compound, symmetry, case, theory, remark, result
Sn5Te7, P-3m1, "In substituting for Sn (site 2 of 3), 1 in 15", HSE, -, mean density of states in a window of roughly ±0.4 eV centred on EF 0.406 states/eV per atom
MgNb17C9, Cm, -, DFT-LDA, -, mean density of states in a window of roughly ±0.4 eV centred on EF 0.522 states/eV per atom
Ti8C3N2, #12, -, HSE, -, mean density of states in a window of roughly ±0.4 eV centred on EF 0.347 states/eV per atom
Ta2NbCN2, #156, "W on the Nb site (WNb), sublattice concentration 1/4", GGA-PBEsol, -, mean density of states in a window of roughly ±0.4 eV centred on EF 0.366 states/eV per atom
TaW2MoSe8, #187, "neutral Mo on the Se site (MoSe) (site 2 of 4), 36 atoms per supercell", GFN1-xTB (tight binding), doubtful: it relaxed to a cell whose proportions differ from the given one's by over 8%, mean density of states in a window of roughly ±0.4 eV centred on EF 0.407 states/eV per atom
ordered Zr0.75Ti0.25MoGe, #6, -, mBEEF, -, mean density of states in a window of roughly ±0.4 eV centred on EF 0.470 states/eV per atom
MnAgIn2Se4, #121, -, r2SCAN+rVV10, -, mean density of states in a window of roughly ±0.4 eV centred on EF 0.305 states/eV per atom; spin polarization near EF -29.19 %; largest atomic spin magnetic moment 4.343 μB
CaYPd8B2, #162, -, TM, -, mean density of states in a window of roughly ±0.4 eV centred on EF 0.313 states/eV per atom
ditungsten boride, #140, "Ga on the B site (GaB), sublattice concentration 1/8", DFT-LDA, -, mean density of states in a window of roughly ±0.4 eV centred on EF 0.555 states/eV per atom
VPd6Cu5, #12, "Ag on the Cu site (Ag_{Cu}) (site 3 of 3), sublattice concentration 1/15", r2SCAN+SOC, -, mean density of states in a window of roughly ±0.4 eV centred on EF 0.574 states/eV per atom
HfZr2PtAu2Al3, #38, -, GGA-PBEsol, -, mean density of states in a window of roughly ±0.4 eV centred on EF 0.430 states/eV per atom
Sn3Si5CGe7, Cm, "neutral Ge vacancy (site 1 of 7), 48-atom cell", HSEsol, -, mean density of states in a window of roughly ±0.4 eV centred on EF 0.125 states/eV per atom
La3Zn8In3, #12, "Pb on the In site (PbIn) (8-fold site), sublattice concentration 1/6", r2SCAN+SOC, -, mean density of states in a window of roughly ±0.4 eV centred on EF 0.470 states/eV per atom
Zr5Te6, P-3m1, "S substituting for Te (site 3 of 3), 1 in 18", r2SCAN+SOC, -, mean density of states in a window of roughly ±0.4 eV centred on EF 0.548 states/eV per atom
Y4AlCl5, #2, "neutral Al self-interstitial (Al_{i}), 30 atoms per supercell", r²SCAN, -, mean density of states in a window of roughly ±0.4 eV centred on EF 0.392 states/eV per atom
MgY2CoC, #123, "Pd on the Co site (PdCo), with 16.7% palladium", vdW-DF3-opt2, -, mean density of states in a window of roughly ±0.4 eV centred on EF 0.625 states/eV per atom